1. Re3Te2Se2Br, sheet, +1% biaxial strain in its plane: HSE06@PBE calculated smallest direct gap 1.794 eV
2. VSnSe4 (P-3m1, trigonal), (0001) plane strained biaxially by -3.6%, remaining dimensions unchanged: PBE+D3(BJ) spin polarisation near the Fermi level 46.27 %, largest spin moment on one atom 1.135 μB, energy relative to the unstrained cell 27.58 meV/atom, mean in-plane stress, positive in tension -5.817 GPa
3. NaH (Fm-3m), -2.25% biaxial strain in the (001) plane, other dimensions held: PBEsol lowest optical phonon at the zone centre (negative if imaginary) 503.9 cm⁻¹, mean electronic relative permittivity 3.266, long-wavelength refractive index (mean over directions) 1.807, birefringence (extraordinary less ordinary index) 0.014; vs experiment: unstrained NaH (Fm-3m): refractive index = 1.47 (at 589 nm, 298 K)
4. B2 MnPd, biaxially strained by +0.5% in the (001) plane: SevenNet-l3i5 (machine-learned potential) energy relative to the unstrained cell 0.007 meV/atom, mean in-plane stress, positive in tension 0.027 GPa
5. Ti4V2Ag3O13 (C2/m, monoclinic): PBE+U volume 12.0 Å³ per atom
6. Cs2SrV4O12 (P4/mmm, tetragonal): PBE+U formation energy -2.57 eV per atom
7. Cs2NaAlF6 (Fm-3m, cubic): r2SCAN electron effective mass 0.47 electron masses
8. MnIr3 (Cmcm): PBE magnetic moment 0.00 μB per atom
9. Fe3Co2Mn (P4/mmm, tetragonal): PBEsol density of states within about 0.2 eV of the Fermi level 0.937 states/eV per atom, spin polarisation near the Fermi level 3.19 %, largest spin moment on one atom 2.722 μB
10. Hf3CN2 (C2/m, monoclinic), C2/m ordering, 50% unlike pairs: r2SCAN calculated band gap 0.00 eV
11. NaLiNb2O6 (R3), +3.6% biaxial strain in the (0001) plane, other dimensions held: rev-vdW-DF2 calculated band gap 3.06 eV
12. Zr5Sn3 (P63/mcm): PW91 density of states within about 0.4 eV of the Fermi level 0.670 states/eV per atom
13. La2RuAlO6 (P4/mmm, tetragonal), 12 GPa: WC density of states within about 0.2 eV of the Fermi level 0.329 states/eV per atom
14. TiGeSi4N8 (F-43m, cubic): B3LYP calculated band gap 4.80 eV
15. fcc iron (Fm-3m, cubic): PBE (remark: not the ground state) lattice constant a 3.482 Å, density 8.786 g/cm³, mean distance to the nearest neighbour 2.462 Å; vs experiment: a = 3.647 Å (γ (fcc), phase stable 912-1394 C), density = 7.65 g/cm³ (γ, fcc, high-temperature phase)
16. InAlPI (P4mm, tetragonal): LDA density of states within about 0.2 eV of the Fermi level 0.329 states/eV per atom, mean Fermi velocity 6.310 10⁵ m/s